At the HSE06 level, a Si DB with three Si nearest neighbours near the interface of Si(001)/SiO2/HfO2:Al (0.7 Å into the Si from interface 4, the lower (001) face of Si against SiO2, Fermi level at the VBM of Si, against H2 molecules) (remark: one site in one model; not checked against measurements) shows a defect formation energy at charge +1, measured from the H-passivated configuration of the site of 1.00 eV, a defect formation energy at charge 0, measured from the H-passivated configuration of the site of 1.08 eV and a defect formation energy at charge -1, measured from the H-passivated configuration of the site of 2.05 eV.